| compound | symmetry | case | theory | remark | result |
|---|---|---|---|---|---|
| bixbyite In2O3 | Ia-3 | Mg on In's site next to Ti on In's site, charge +1, spin 1/2, on the In site with 6 O at a mean 2.18 Å and the In site with 6 O at a mean 2.19 Å, about C1 symmetry, nucleus: Ti with 6 O at 1.93 to 2.06 Å, part of the defect, 1.93 Å from the atom with the most spin | DD-PBE0 on HSE06 geometries | not checked against measurements; a lower, rearranged state exists | e²qQ/h of ⁴⁷Ti -16.4 MHz |
| Zn on Al's site near the interface of amorphous Al2O3 on amorphous InGa3Zn2O8 | - | 1.3 Å into the amorphous Al2O3 from interface 2, at a site bonded to 4 O, Fermi level at the VBM of amorphous InGa3Zn2O8, against hcp Zn and fcc Al | HSE | one site in one model; a hybrid's energy for a metal is a doubtful reference; not checked against measurements | formation energy of the +1 charge state 5.25 eV; formation energy of the -1 charge state 7.14 eV |